Computed values

An ultrathin sheet of GeBiSbTe4 (under an in-plane biaxial strain of -1%) was studied in GGA-PBE, where its lowest optical phonon at the zone centre (negative if imaginary) equals 27.32 cm⁻¹.
An ultrathin sheet of GeSb2Te4 was studied in PW91, where its lowest optical phonon at the zone centre (negative if imaginary) equals -41.91 cm⁻¹.
SiO2 in Imma (biaxially strained by +0.8% in the (100) plane) was studied in Tersoff (force field), where its lowest optical phonon at the zone centre (negative if imaginary) equals -186.1 cm⁻¹.
hcp Ru in P63/mmc was studied in GFN1-xTB (tight binding), where its lowest optical phonon at the zone centre (negative if imaginary) equals 157.1 cm⁻¹.
Within GGA-PBEsol, zinc-blende InAs in F-43m (-2% biaxial strain in the (001) plane) (remark: doubtful: the smearing may have much effect on the result) is found to have a lowest optical phonon at the zone centre (negative if imaginary) of 212.6 cm⁻¹.
PtNi2 in P-3m1 was studied in GGA-PBEsol, where its lowest optical phonon at the zone centre (negative if imaginary) equals 96.04 cm⁻¹.
Within PET-MAD-S 1.6 (machine-learned potential), BaHfGeCl in R3m is found to have a lowest optical phonon at the zone centre (negative if imaginary) of 61.76 cm⁻¹.
Within GGA-PBEsol, In2GaP3 in Imm2 (ε_[010] = -0.8%, uniaxial) is found to have a lowest optical phonon at the zone centre (negative if imaginary) of 66.50 cm⁻¹.
Sc2LaAlO6 in R3 was studied in r²SCAN, where its lowest optical phonon at the zone centre (negative if imaginary) equals 80.12 cm⁻¹.
Within SevenNet-0 (machine-learned potential), AsSbO4 in Pnna is found to have a lowest optical phonon at the zone centre (negative if imaginary) of -68.77 cm⁻¹.
InGa4AlN6 in Cm was studied in MACE-MPA-0 (machine-learned potential), where its lowest optical phonon at the zone centre (negative if imaginary) equals 103.2 cm⁻¹.
Within GGA-PBE, an ultrathin sheet of ordered GeS0.5Se0.5 (remark: doubtful: it relaxed to a cell whose proportions differ from the given one's by over 8%) is found to have a lowest optical phonon at the zone centre (negative if imaginary) of 72.93 cm⁻¹.
Within PET-MAD-S 1.6 (machine-learned potential), ScGaN2 in P-4m2 is found to have a lowest optical phonon at the zone centre (negative if imaginary) of 209.0 cm⁻¹.
ZnGeN2 in P-6m2 was studied in vdW-DF-cx, where its lowest optical phonon at the zone centre (negative if imaginary) equals -237.5 cm⁻¹.
Within PBE+D3(BJ), LaOI in P4/nmm is found to have a lowest optical phonon at the zone centre (negative if imaginary) of 64.73 cm⁻¹, a mean electronic relative permittivity of 5.037, a long-wavelength refractive index (mean over directions) of 2.244 and a birefringence (extraordinary less ordinary index) of -0.131.
ordered Hf0.5Zr0.5VO4 in C222 was studied in PET-OMat-S (machine-learned potential), where its lowest optical phonon at the zone centre (negative if imaginary) equals -776.5 cm⁻¹.
Ag12Sn3Sb in Pmm2 was studied in PET-OMat-S (machine-learned potential), where its lowest optical phonon at the zone centre (negative if imaginary) equals 23.60 cm⁻¹.
Within rev-vdW-DF2, 1T-NbSe2 (biaxially strained by -2% in the (0001) plane) is found to have a lowest optical phonon at the zone centre (negative if imaginary) of 145.5 cm⁻¹.
zinc-blende GaP in F-43m (biaxially strained by -1% in the (110) plane) was studied in DFT-LDA, where its lowest optical phonon at the zone centre (negative if imaginary) equals 371.6 cm⁻¹.
Within PET-MAD-S 1.6 (machine-learned potential), InAl2P2N in P3m1 is found to have a lowest optical phonon at the zone centre (negative if imaginary) of 71.54 cm⁻¹.
Within GGA-PBEsol, RbPbI2Br in P4/mmm (at 4 gigapascals) is found to have a lowest optical phonon at the zone centre (negative if imaginary) of -32.58 cm⁻¹.
TiNbGeSi3 in C2 was studied in SevenNet-0 (machine-learned potential), where its lowest optical phonon at the zone centre (negative if imaginary) equals 100.3 cm⁻¹.
Ca2In2O5 in Ima2 was studied in MACE-MPA-0+D3(BJ) (machine-learned potential), where its lowest optical phonon at the zone centre (negative if imaginary) equals 41.60 cm⁻¹.
Within PBE+D3(BJ), tetragonal SnO (biaxially strained by -0.8% in the (001) plane) is found to have a lowest optical phonon at the zone centre (negative if imaginary) of 112.5 cm⁻¹.